Calculated properties

Compound & Space group & Case & Theory & Remark & Surface energy σ [J m-2] \\
\hline
V$_8$Ru(110) slab & No. 139 & t$_{film}$ = 18.8 Å & r2SCAN meta-GGA & - & 2.94 \\
Zr$_3$InC(100) slab & No. 12 & t$_{film}$ = 9.7 Å & DFT (PBEsol) & - & 1.81 \\
Rh$_2$In$_2$Sn(100) slab & No. 127 & t$_{film}$ = 10.6 Å & HISS+SOC & doubtful: it includes the strain energy of another functional's geometry & 1.41 \\
MgScNi(10$\bar{1}$0) slab & No. 189 & t$_{film}$ = 18.2 Å & r2SCAN meta-GGA & - & 1.26 \\
Y$_3$Rh$_2$In(110) slab & No. 123 & t$_{film}$ = 7.2 Å & r2SCAN meta-GGA & - & 1.19 \\
Zn5SeTe4 & I-4m2 & (100) surface, 6.4 Å film & DFT-LDA & doubtful: it includes the strain energy of another functional's geometry & 0.52 \\
RhNiSi4 & R-3m & (11-20) surface, 7.8 Å film & OFR2 & doubtful: it includes the strain energy of another functional's geometry & 1.37 \\
CaScBi$_2$(11$\bar{2}$0) slab & No. 166 & t$_{film}$ = 12.7 Å & N12 & doubtful: it includes the strain energy of another functional's geometry & 0.63 \\